Simulation summary

According to r2SCAN, the (010) facet of TiW3 (space group Immm) (4.4 Å thick film) has a ⟨d_NN⟩ of 2.604 angstrom, a film thickness t from the outermost nuclear positions of 2.415 angstrom and a minimum nearest-neighbour distance of 2.530 angstrom. According to r2SCAN, the (100) facet of Ni4Zn (space group I4/m) (8.3 Å thick film) has a ⟨d_NN⟩ of 2.396 angstrom, a film thickness t from the outermost nuclear positions of 7.503 angstrom and a minimum nearest-neighbour distance of 2.325 angstrom. At the HSE06 level, the (100) facet of Li2BaGeO4 (space group I-42m) (8.1 Å thick film) shows a ⟨d_NN⟩ of 1.916 angstrom, a film thickness t from the outermost nuclear positions of 7.120 angstrom and a minimum nearest-neighbour distance of 1.743 angstrom. At the PBEsol level, the (311) facet of Mn3Pt (space group Pm-3m) (4.3 Å thick film) (remark: doubtful) shows a ⟨d_NN⟩ of 2.385 angstrom, a film thickness t from the outermost nuclear positions of 3.484 angstrom and a minimum nearest-neighbour distance of 2.247 angstrom. At the r2SCAN level, the (010) facet of FeSbSe (space group P21/c) (12.1 Å thick film) shows a ⟨d_NN⟩ of 2.369 angstrom, a film thickness t from the outermost nuclear positions of 10.97 angstrom and a minimum nearest-neighbour distance of 2.257 angstrom. According to PBEsol, the (010) facet of BaMgO2 (space group Pnma) (5.2 Å thick film) has a ⟨d_NN⟩ of 2.036 angstrom, a film thickness t from the outermost nuclear positions of 3.586 angstrom and a minimum nearest-neighbour distance of 1.832 angstrom. According to r2SCAN, the (11-20) surface of IrB (space group P-6m2) (10.6 Å film) has a ⟨d_NN⟩ of 2.146 angstrom, a film thickness t from the outermost nuclear positions of 9.030 angstrom and a minimum nearest-neighbour distance of 2.048 angstrom. At the PBEsol level, the (100) facet of FeNi4Al (space group C2/m) (15.2 Å thick film) shows a ⟨d_NN⟩ of 2.432 angstrom, a film thickness t from the outermost nuclear positions of 13.75 angstrom and a minimum nearest-neighbour distance of 2.380 angstrom. At the r2SCAN level, the (110) facet of RuRh3 (space group P4/mmm) (7.5 Å thick film) shows a ⟨d_NN⟩ of 2.581 angstrom, a film thickness t from the outermost nuclear positions of 5.603 angstrom and a minimum nearest-neighbour distance of 2.527 angstrom. According to PBEsol, a (110)-cut slab of PtAg (slab thickness ca. 8 Å, Miller indices {100} in the underlying cubic lattice, Cu substitution at the outermost Ag positions) has a ⟨d_NN⟩ of 2.586 angstrom, a thickness t measured between outermost atomic centres of 5.604 angstrom and a distance from a substituted site to the nearest host atom in the film of 2.532 angstrom. According to HSE06, the (001) facet of orthorhombic antiperovskite Ba3GeO (3.7 Å thick film) has a ⟨d_NN⟩ of 2.712 angstrom, a film thickness t from the outermost nuclear positions of 2.226 angstrom and a minimum nearest-neighbour distance of 2.506 angstrom. At the r2SCAN level, the (001) surface of MgScZn3 (space group Cmcm) (4.3 Å film) shows a ⟨d_NN⟩ of 2.682 angstrom, a film thickness t from the outermost nuclear positions of 3.118 angstrom and a minimum nearest-neighbour distance of 2.575 angstrom. According to HSE06, the (100) facet of ordered In0.6Al0.4Sb (space group I-4m2) (4.5 Å thick film) has a ⟨d_NN⟩ of 2.705 angstrom, a film thickness t from the outermost nuclear positions of 3.317 angstrom and a minimum nearest-neighbour distance of 2.608 angstrom. At the HSE06 level, the (100) facet of Mg2HfO4 (space group C2/m) (10.6 Å thick film) shows a ⟨d_NN⟩ of 1.950 angstrom, a film thickness t from the outermost nuclear positions of 8.590 angstrom and a minimum nearest-neighbour distance of 1.898 angstrom. At the r2SCAN level, the (11-20) facet of MoRu7 (space group P-6m2) (5.4 Å thick film) shows a ⟨d_NN⟩ of 2.512 angstrom, a film thickness t from the outermost nuclear positions of 4.050 angstrom and a minimum nearest-neighbour distance of 2.462 angstrom. At the PBEsol level, a (110)-cut slab of BaZn (ca. 11 Å thick, outermost barium exchanged for zirconium) shows a ⟨d_NN⟩ of 2.992 angstrom, a thickness t measured between outermost atomic centres of 7.719 angstrom and a distance from a substituted site to the nearest host atom in the film of 2.700 angstrom.